KBe<sub>2</sub>ReN<sub>4</sub> (No. 143) by HSE06 hybrid DFT → calculated band-gap energy 3.2 eV